Calculated properties

At the RPA+ on r2SCAN's orbitals level, As_i migration in diamond-cubic carbon (singly positive, unpaired electrons: 2) (remark: If the spin changes on the way, to 0 unpaired electrons, the barrier in r2SCAN could be as low as 7.98 eV; If the spin changes on the way, to 0 unpaired electrons, the barrier in HSE06 could be as low as 7.86 eV; The program warned of lost_moment) shows a migration energy barrier for 3D percolation of 8.19 eV.